At the r²SCAN+U level, CsBa2Co2F11 in I-4m2 shows an electron density-of-states effective mass of 19 m0, an effective density of states at the conduction band edge at 300 K of 2.1e+21 cm⁻³, a separation between the lowest conduction band and the next one of the same spin of 0.15 eV, a hole effective mass mh* of 19 m0, a hole density-of-states effective mass of 17 m0 and an effective density of states at the valence band edge at 300 K of 1.8e+21 cm⁻³.

At the DFT-r2SCAN level, B3Na2O8Sb in No. 14 shows an electron density-of-states effective mass of 0.67 m0, an effective density of states at the conduction band edge at 300 K of 1.4e+19 cm⁻³, an energy separation to the next conduction band of 0.48 eV, a hole effective mass mh* of 19 m0, a hole density-of-states effective mass of 17 m0 and an effective density of states at the valence band edge at 300 K of 1.7e+21 cm⁻³.

At the DFT-r2SCAN level, AgCuF8Na2 in No. 2 shows an electron density-of-states effective mass of 7.4 m0, an effective density of states at the conduction band edge at 300 K of 5e+20 cm⁻³, an energy separation to the next conduction band of 0.17 eV, a hole effective mass mh* of 3.5 m0, a hole density-of-states effective mass of 9.9 m0 and an effective density of states at the valence band edge at 300 K of 7.9e+20 cm⁻³.

According to r²SCAN+rVV10, Cl6PuTl in No. 148 has an electron density-of-states effective mass of 28 m0, an effective density of states at the conduction band edge at 300 K of 3.8e+21 cm⁻³, a separation between the lowest conduction band and the next one of the same spin of 0.12 eV, an energy of the opposite-spin conduction band minimum above the CBM of 0.58 eV, a hole effective mass mh* of 5.1 m0 and a hole density-of-states effective mass of 6.3 m0.